| formula | symmetry | system | method | remark | surface energy γ [J/m^2] |
|---|---|---|---|---|---|
| PbSnSSe(112̄0) | R3m, No. 160 | film 10.5 angstroms in thickness | LDA | doubtful: it includes the strain energy of another functional's geometry | 0.58 |